- Rb2Pb2Se3 [#15]: DD-r2SCANH with spin-orbit coupling computed band gap 1.38 eV
- Ca4ZnO5 [#79]: r2SCAN+rVV10 density 3.94 g/cm³, energy above competing phases 58 meV/atom, cohesive energy 5.38 eV/atom
- eta2-CuAl: RPBE adsorption energy of Cl by RPBE -1.305 eV
- Sr3Rh2Sn7 [#65], (151) surface: r2SCAN adsorption energy of whole H2O in r2SCAN -0.81 eV
- Ca3ScCrO6 [#167]: r2SCAN computed band gap 2.64 eV
- Nd4PTe3 [#65], (201) surface: r2SCAN adsorption energy of whole NH3 in r2SCAN -0.90 eV
- RbLuSe2 [#166]: r2SCAN electronic permittivity by r2SCAN 5.05
- Ti7PtAl24 [#123]: r2SCAN density 3.93 g/cm³, energy above competing phases 50 meV/atom, cohesive energy 4.32 eV/atom, states at Fermi level 0.43 per eV per atom